First-principles data

Calculations on an In atom (bonded to 5 O; 3.17 Å from the defect) at interstitial H (charge -1; as H on metal; nearest metals Zn at 1.7 Å, Zn at 1.8 Å, In at 2.2 Å, Zn at 2.5 Å and In at 3.2 Å) in am-InGaZnO4 with LAK on r²SCAN geometries (remark: such values missed their lab check, which had only other elements; a learned potential made the glass; usually not the lowest form at this charge) yield a quadrupole coupling constant C_Q of ¹¹⁵In of -167 MHz.

Calculations on As_Cd in wurtzite CdSe (P6_3mc) with r²SCAN+rVV10 with HSE06 band edges (remark: a charge may not be stable; a further charge may be stable) yield a highest stable defect charge state of 2 e.

With LDA on r²SCAN+rVV10 geometries, we obtain for a free-standing (010) film of 10 cation layers cut from β (C2/m) Ga2O3 (indexed on a 12.2 × 3.0 × 5.8 Å cell, bare) (remark: not checked against measurements) a specific surface energy (mean of both faces) of 1.62 J/m², an energy relative to the bulk β (C2/m) phase of 349.1 meV per cation and an absolute difference in E_vac between the top and bottom surfaces of 0.00 eV.

With r²SCAN with HSE06 band edges, we obtain for Au_Hf in ferroelectric orthorhombic HfO2 (remark: such peaks were too low in GaN) a PL peak position for radiative electron capture by the -1 charge state of 1.94 eV.

Calculations on an In atom (bonded to 6 O; 2.64 Å from the defect) at interstitial H (charge +1; as a hydroxyl; nearest metals In at 2.3 Å, In at 2.6 Å, In at 2.7 Å, In at 2.7 Å and Ga at 3.0 Å) in amorphous indium gallium zinc oxide with an atomic ratio of In:Ga:Zn = 2:2:1 with r2SCAN (remark: such values missed their lab check, which had only other elements; a learned potential made the glass; includes a lasting rearrangement of the glass) yield a quadrupole coupling constant C_Q of ¹¹⁵In of -163 MHz and a ηQ of 0.86.

Calculations on a neutral Ti atom interacting with a neutral Te atom in vacuum (energetically most favorable electronic state identified) with scalar-relativistic r²SCAN yield an energy of the second-lowest electron configuration found relative to the lowest at r = 1.3 Å of 0.17 eV, an energy of the second-lowest electron configuration found relative to the lowest at r = 1.4 Å of 0.36 eV, an energy of the second-lowest electron configuration found relative to the lowest at r = 1.5 Å of 0.04 eV, an energy of the second-lowest electron configuration found relative to the lowest at r = 1.6 Å of 0.26 eV, an energy of the second-lowest electron configuration found relative to the lowest at r = 1.8 Å of 0.82 eV and an energy of the second-lowest electron configuration found relative to the lowest at r = 2.2 Å of 0.87 eV.

Calculations on the (B_Si–Mg_Si) defect complex in α-quartz SiO2 (charge 0, C1 symmetry, local vibrational mode: the 3rd highest of 4, in a phonon gap) with RPBE at r²SCAN's lattice (remark: its lab check passed, but had no case like this; may lie within the host's longitudinal optical band) yield a harmonic wavenumber ν̃ of 877 cm⁻¹.

With harmonic transition-state theory on optB88-vdW//rev-vdW-DF2, we obtain for the reaction CH2CO* + O* → CHCO* + OH* on Mo(110) (remark: the same calculation in rev-vdW-DF2 missed its lab check on barriers) a log10 k_fwd (s⁻¹ per site, unit coverages) at 200 °C of -2.2, a log10 k_fwd (s⁻¹ per site, unit coverages) at 300 °C of 0.6, a log10 k_fwd (s⁻¹ per site, unit coverages) at 400 °C of 2.5 and a log10(k_rev/s⁻¹) at 300 °C, per site at unit coverages of 5.8.